When Hf₄AgZn (space group P4/mmm, #123) is calculated with PBEsol, the formation energy from the elements is -0.16 eV per atom.
We ran r²SCAN+D3(BJ) on MgCu₄P₂ (space group P4₂/mnm, #136) and found that its formation energy from the elements is -0.27 eV per atom.
When YScInN₃ (space group P3m1, #156) is calculated with LDA, the formation energy from the elements is -1.46 eV per atom.
We ran PBEsol on MgTaN2 (space group I41/amd) and found that its formation energy from the elements is -1.23 eV per atom.